Computed values

Calculations on the (100) surface of MnP-type NiSi in Pnma (13.0 Å film) with DFT (PBE) yield a WF of 4.86 eV. As measured, NiSi (Pnma) has a work function of 4.84 eV.
With r²SCAN+D3(BJ), we obtain for a 2D sheet of rhombohedral InGaSe2 (indium gallium selenide) in R3m (3 layers) (remark: doubtful) an ionization energy of 5.29 eV.
Calculations on gallium on the gold site in cubic AuSb2 (gold diantimonide) in Pa-3 (1 in 8) with r2SCAN meta-GGA yield a substitution energy of 0.36 eV.
Calculations on the (11-20) surface of KInS2 in R-3m (3.9 Å film) with r2SCAN meta-GGA yield a computed lowest direct bandgap of 3.283 eV.
With DFT (PBE), we obtain for aluminum on the cadmium site in tetragonal CdHgBr4 (cadmium mercury bromide) in P-4m2 (under +2% of biaxial strain in the (001) plane, 1 in 4) (remark: doubtful: it includes the strain energy of another functional's geometry) a substitution energy of 0.31 eV.
Calculations on a 2D sheet of monoclinic MoReS3Se in Pm (3 layers) with r²SCAN+rVV10 (remark: doubtful) yield a WF of 4.31 eV.
With vdW-DF-cx, we obtain for a neutral vacant cadmium site (site 4 of 4) in trigonal Cd4Hg2SSe5 in P3m1 (36-atom cell, from the pure elements) (remark: doubtful: it includes the strain energy of another functional's geometry) a formation enthalpy of 3.37 eV.
Calculations on the (010) surface of monoclinic TaVO5 (tantalum vanadium oxide) in P21/m (7.5 Å film) with DFT (PBE) yield a conduction band minimum below the vacuum level of 5.00 eV.
Calculations on a sheet of Pt2Se3S with PET-OMat-S (machine-learned potential) yield a maximum zone-centre vibrational frequency of the computational cell of 296.4 1/cm.
Calculations on the (010) surface of Ta2O5 in Cmmm (19.7 Å film) with DFT (PBE) yield an ionization energy of 5.60 eV.
Calculations on hexagonal CaZnCu4 intermetallic in P-6m2 with DFT-LDA yield an average volume per atom of 14.2 Å3/atom.
With SevenNet-l3i5 (machine-learned potential), we obtain for a neutral vacant yttrium site in M'-yttrium tantalate (24-atom cell, from the pure elements) a formation enthalpy of 12.95 eV.
Calculations on the (11-20) surface of trigonal PtNiAl3 intermetallic in P3m1 (4.1 Å film) with DFT (PBE) yield a surface energy of 1.50 J/m².
Calculations on the (001) surface of tetragonal CaZnF4 (calcium zinc fluoride) in I41/a (5.5 Å film) with DFT (PBEsol) yield an ionization energy of 8.16 eV.
With DFT (PBEsol), we obtain for tetragonal Th4O4SeS3 in I4mm a polycrystalline P-wave velocity of 5.047 km s⁻¹, a transverse sound velocity vt of the polycrystalline aggregate of 2.728 km s⁻¹ and a Debye temperature derived from elastic moduli of 348.2 K.
Calculations on tetragonal SrSbP in P4/nmm with LAK (remark: doubtful) yield a density of states within about 0.4 eV of the Fermi energy of 0.187 states/eV per atom.